HSE06 on r2SCAN+rVV10 geometries run on a free-standing (100) film of 6 cation layers cut from antipolar orthorhombic (Pbca) Hf0.5Zr0.5O2, indexed on a 10.0 × 5.2 × 5.1 Å cell, Hf and Zr in alternate planes, with 3 H2O taken up on each face per 27 Å² cell (remark: not checked against measurements; some molecules are loosely bound and turn easily; sensitive to the arrangement of H; the k-mesh can miss a band edge) finished: ionization energy of the surface with the higher vacuum level = 8.71 eV, ionisation energy I measured to the lower of the slab's two vacuum levels = 7.31 eV, EA (higher-vacuum-level surface) = 2.95 eV, electron affinity relative to the lower of the film's two vacuum levels = 1.55 eV, calculated VBM–CBM gap (counting any surface states) = 5.76 eV
r2SCAN+rVV10 run on vacuum-separated ZrO2 (100) slab containing 8 cation planes and constructed from the tetragonal structure (space group P42/nmc), indexed on a 3.6 × 3.6 × 5.2 Å cell, with 1 × (O added as a peroxide) on each face per 37 Å² cell (remark: not checked against measurements; it may have no barrier to the lower form; only metastable; the k-mesh can miss a band edge) finished: mean IE of the two faces = 6.24 eV, electron affinity averaged over both surfaces = 2.60 eV, calculated VBM–CBM gap (counting any surface states) = 3.63 eV
HSE06 on r2SCAN+rVV10 geometries run on substrate-free HfO2 film with a thickness of 6 cation layers, cut parallel to the (001) plane of the polar Pca21 crystal, polar axis c, bare, faces named by its polarization as cut (remark: not checked against measurements; the film left that phase as it relaxed, and what it became depends on the search; the k-mesh can miss a band edge) finished: surface ionization energy at the positive end of the polarization = 8.14 eV, ionization potential of the negatively polarized surface = 8.14 eV, electron affinity (positive polarization face) = 2.83 eV, electron affinity of the negative polar surface = 2.84 eV, calculated VBM–CBM gap (counting any surface states) = 5.30 eV